Simulation summary

clean Cu(111) compared with amorphous Al2O3 with an OH density of 7.2 nm⁻², initial uptake of HfCl4 after the inhibitor pyridine (100 Pa; a layer with a one-molecule gap in each cell wherever it stays), precursor at 10 Pa
functional: transition-state theory on rev-vdW-DF2//r2SCAN+rVV10 (no better than guessing on published processes)
remark: this method missed its lab check on sticking probabilities; first steps on ideal surfaces, not a film's selectivity; one patch of a glass that a learned potential made; the limits are for a further step that takes 1 s or no time; the slab has a lower form; this approach missed its lab check on selectivity; uptake on Al2O3 may be too high; uptake on Cu(111) is rough
lower estimate of log10 of the relative uptake rate, Cu(111) vs. Al2O3, at T = 150 °C: -8.8
lower estimate of log10 of the relative uptake rate, Cu(111) vs. Al2O3, at T = 250 °C: -10.2
lower estimate of log10 of the relative uptake rate, Cu(111) vs. Al2O3, at T = 350 °C: -11.1
upper limit of the log10 uptake-rate ratio Cu(111)/Al2O3 at 150 °C: 0.0
upper limit of the log10 uptake-rate ratio Cu(111)/Al2O3 at 250 °C: 0.0
upper limit of the log10 uptake-rate ratio Cu(111)/Al2O3 at 350 °C: -0.1